First-principles data

A substitutional In impurity at the Zn site in ordered Zn$_{0.5}$Cd$_{0.5}$Te in R3m (1 in 7) was studied in vdW-DF-cx (remark: doubtful), where its net spin moment of the cell equals 0.247 μB and its largest spin moment on one atom equals 0.058 μB.
Within MACE-MPA-0 (machine-learned potential), V$_2$Au in C2/m is found to have a volume of 14.6 Å³ per atom.
Within DFT (r2SCAN), a neutral Se-on-Ag antisite in AgSbSe3 in C2/m (30-atom cell) is found to have a density of states within about 0.4 eV of the Fermi level of 0.404 states/eV per atom.
Within DFT-PBEsol, Y$_3$Au$_2$Zn$_3$ in Cmcm is found to have an elastic Debye temperature of 196.5 K.